Computed values

## Ir_i in amorphous Ga2O3, charge +2, mean over cells' lowest sites
r2SCAN results
remark: this method missed its lab check; a learned potential made the glass; charge or spin leaves the guest in some cells
nearest-neighbor distance of Ir: 1.96 angstrom

## diffusion of the pair of substitutional C and a vacancy on Si sites along the Σ5 (310)[001] symmetric tilt grain boundary in fluorite CoSi2
r2SCAN results
remark: not checked against measurements; not relaxed in its magnetic state
ΔE_seg (reference: same defect in bulk CoSi2, negative = segregation favored): -2.91 eV

## beta-Ga2O3, (Hf_Ga–Va_Ga) defect complex, charge 0, spin 1, on the Ga site with 4 O at a mean 1.84 Å and the Ga site with 4 O at a mean 1.84 Å, about C2h symmetry, nucleus: O with 4 Ga at 1.88 to 2.10 Å, 2.77 Å from the atom with the most spin, mean of 4 alike
DD-PBE0 on HSE06 geometries results
isotropic hyperfine parameter a for ¹⁷O: -1.84 MHz
A_dip(¹⁷O) (A∥ = A_iso + 2A_dip): -2.11 MHz
¹⁷O nuclear quadrupole coupling e²Qq/h: -2.30 MHz
integrated spin magnetization in the atom's Voronoi volume: 0.021 electrons

## diamond (Fd-3m) with Bi on 1.56% of the C sites (2.8×10²¹ cm⁻³), periodic array of neutral dopants, at the undoped r2SCAN lattice, no spin-orbit coupling
LAK on r²SCAN geometries results
remark: not checked against measurements; its carriers are neither clearly free nor bound
VBM shift upon doping, with host-core alignment: 0.359 eV
valence-band-edge spectral weight after doping: 73 %
Bi-projected weight of the valence-band edge: 11 %

## dissociation of [Ba(C3H3O4)(H2O)8]⁺ into [Ba(C3H2O4)(H2O)6], 2 H2O and H⁺ in aqueous solution, ligand, in any protonation state: malonate
ωB97M-V/SMD//B3LYP-D4 with 12 explicit outer waters results
remark: this method missed its lab check; the method's mean absolute error on like measurements is 1.6 log units
acid dissociation exponent at 25 °C: 6.0
standard-state reaction Gibbs free energy (25 °C): 34.2 kJ mol⁻¹

## perovskite-type CaTiO3 in which neodymium replaces 4 of the calcium atoms and aluminum replaces 4 of the titanium atoms in 8 formula units, one quasi-random cell, stress-free, space group P1, pseudocubic axes a ≤ b ≤ c
r²SCAN+rVV10 results
remark: not checked against measurements; the perovskite cell's tilts and polarity may come from its cation order; includes local shifts around the defects
polar displacement parallel to a averaged over titanium sites: 0.004 angstrom
mean Ti polar displacement ⟨ub⟩: 0.025 angstrom
mean polar off-centring of titanium along the c axis: 0.012 angstrom

## SiGe (F-43m) with V on 3.12% of the Ge sites (7.3×10²⁰ cm⁻³), ordered alloy, periodic array of neutral dopants, at the undoped r2SCAN lattice, no spin-orbit coupling
r2SCAN results
remark: the same calculation in HSE06 missed its lab check
calculated band gap change of the undoped host at the same hole concentration in a jellium background: 0.016 eV
hole effective mass from the plasma frequency (undoped host in jellium, same p): 0.318 m₀
unscreened plasma energy Ep of the host crystal with the same hole density compensated by jellium instead of dopant ions: 1.78 eV

## MgAl2O4 in non-crystalline form, one Ar atom, at one cell's bottleneck, in a ring of 4 Al, 1 Mg and 5 O atoms, centred 1.36 Å from the nearest atom of the undisturbed glass, closest contact Ar to O 2.37 Å
r²SCAN+rVV10 results
remark: a learned potential made the glass; bonds of the glass change; a lower path may be missing
distance covered in the barrier-crossing hop: 3.2 angstrom
maximum net host-atom displacement Δr_max for the jump: 1.8 angstrom
saddle-point energy of that single hop relative to its higher-energy endpoint (lower-precision settings): 1.09 eV
single-hop migration barrier from the deeper site (coarser settings): 2.93 eV

## hafnon (HfSiO4), point defect Zn_Hf, charge -1, spin 1/2, about Cs symmetry, nucleus: Si with 4 O at 1.57 to 1.67 Å, 1.67 Å from the atom with the most spin
r²SCAN on HSE06 geometries results
remark: this charge is never the stable one; the isotropic part lacks core polarization
Si-29 contact hyperfine constant: 28.6 MHz
anisotropic HF interaction constant b for ²⁹Si (defined by A∥ = a + 2b): -0.45 MHz

## H2S-covered zinc-blende ZnS(110) (one molecule per topmost Zn, degree of dissociation into SH and H equal to 1/3), band of the rock of SH2 bonded to Zn (mixed with the wag of SH2 bonded to Zn; the higher in wavenumber of 2 such; one mode per cell) at the reacting site after the step S-H* + MoO2Cl2 → S-MoO2Cl* + HCl, 1.2 nm² cell
PBEsol results
remark: not checked against measurements; the product may have lower forms
surface-normal component of the infrared intensity per cell: 1.2 km/mol

## Re_5 cluster on monolayer MoS2, lowest form found, unreacted with the surface
r²SCAN+rVV10 results
remark: this method missed its lab check
excess energy per atom relative to the bulk metal: 3.41 eV
binding energy per atom relative to free atoms (positive = bound): 4.55 eV

## SiC [P63mc], Si-site C at the C core of the basal 90° Shockley partial dislocation, 4H polytype, Burgers vector 1/3⟨1-100⟩, line along ⟨11-20⟩, glide plane (0001), core structure: glide set, with the single-period reconstruction, one defect per 12.3 Å of line
r2SCAN results
nearest-neighbor distance of C in bulk, q = 0: 1.67 angstrom
net charge on the carbon atom from Löwdin population analysis, for the bulk defect with total charge 0: 0.11 e
ΔV_rel (bulk, q = 0): -9.8 Å3

## amorphous In-Ga oxide (In:Ga = 3:1), O atom (of a hydroxyl; neighbours In at 2.23 Å (which has 6 O), In at 2.24 Å (5 O), In at 2.35 Å (6 O); H at 1.027 Å; 1.03 Å from the defect) at interstitial H (charge -1; as a hydroxyl; nearest metals In at 2.3 Å, In at 2.4 Å, In at 2.7 Å, In at 2.9 Å and In at 2.9 Å)
r2SCAN results
remark: not checked against measurements; a learned potential made the glass; metals trap two of the electrons, and in HSE06 such forms are almost never as stable as charge +1; without the cell's charged background, about 0.2 eV higher per unit of positive charge; with the core hole its sign may differ
O 1s binding energy shift in the initial-state approximation, relative to the O mean in the pristine film: 0.25 eV
initial-state O 1s core-level binding energy shift relative to the same atom in the defect-free structure: 0.56 eV

## HfZrO4 [Pc], Al on Zr's site next to W on Hf's site, polar orthorhombic phase, Hf and Zr in alternate (001) planes, charge 0, spin 1/2, about C1 symmetry, nucleus: O with 1 W at 2.06 Å, 2 Zr at 2.12 to 2.24 Å, 1 Hf at 2.35 Å and 1 O at 2.37 Å, 2.06 Å from the atom with the most spin
HSE06 results
smallest-magnitude principal value of the ¹⁷O hyperfine tensor: 4.58 MHz
intermediate-magnitude principal value of the ¹⁷O hyperfine tensor: 7.46 MHz
principal component of A(¹⁷O) with the largest absolute value: -11.8 MHz
core-polarization contribution to the ¹⁷O isotropic hyperfine coupling constant: 2.63 MHz

## Pd adatom on the Si-terminated (100) surface of MnP-type PdSi, ideal cut
RPBE results
remark: not checked against measurements; its lowest form is Pd on Si's site plus Si adatom; a lower form of the defect may exist; may not be converged with the cell's size; another, rearranged cut of this plane is lower; this ideal face wouldn't be stable in equilibrium
effective formation energy at 300 °C relative to the stoichiometric bulk crystal: 0.33 eV

## SnO2 [P42/mnm], rutile-type structure, in shear on (110) along [001], other stresses relaxed
r2SCAN results
remark: this method missed its lab check
ideal shear strength (first maximum of the true stress): 20.6 GPa
theoretical shear strength normalised by the shear modulus: 0.207